r2SCAN on HSE06 geometries predicts that the Sn_{P} defect in gallium(III) phosphide (charge +1, spin 1, about C3v symmetry, nucleus: P with 4 Ga at 2.32 to 2.37 Å, 3.99 Å from the atom with the most spin, mean of 3 alike) (remark: the ground state is unsure; the isotropic part lacks core polarization) has a ³¹P isotropic hyperfine interaction a_iso of 7.22 MHz and a ³¹P anisotropic hyperfine coupling constant b (A∥ = a + 2b) of 5.17 MHz.